PuSe₂Cl₄ (space group P1̄) was studied in r2SCAN+rVV10, where its states at the Fermi level equals 0.81 per eV per atom.
ZrPdSn (space group Pnma) was studied in r2SCAN meta-GGA, where its states at the Fermi level equals 0.12 per eV per atom.
Within r2SCAN meta-GGA, Rh₅Be₆Zn (space group Immm) is found to have a states at the Fermi level of 0.23 per eV per atom.
Ca₃MgRh (space group C2/m) was studied in r2SCAN meta-GGA, where its states at the Fermi level equals 0.56 per eV per atom.
Within r2SCAN meta-GGA, La₂IrPt (space group P3̄m1) is found to have a states at the Fermi level of 0.63 per eV per atom.
La₃Pt₂AgIn₃ (space group P6̄2m) was studied in r2SCAN meta-GGA, where its states at the Fermi level equals 0.48 per eV per atom.
Within r2SCAN meta-GGA, Ni10Ga3Al3 (space group Pm) is found to have a states at the Fermi level of 0.47 per eV per atom.
Sc3RhIn2GaGe2 (space group Amm2) was studied in r2SCAN meta-GGA, where its states at the Fermi level equals 0.31 per eV per atom.
CaLa₄Te₅ (space group I4/m) was studied in r2SCAN+rVV10, where its states at the Fermi level equals 0.55 per eV per atom.
Within r2SCAN meta-GGA, Mg2Pd3As2 (space group C2/m) is found to have a states at the Fermi level of 0.35 per eV per atom.
Within r2SCAN meta-GGA, Y2ZrIr2 (space group Immm) is found to have a states at the Fermi level of 0.73 per eV per atom.
Within r2SCAN meta-GGA, Cu5Ge2 (space group R3m) is found to have a states at the Fermi level of 0.30 per eV per atom.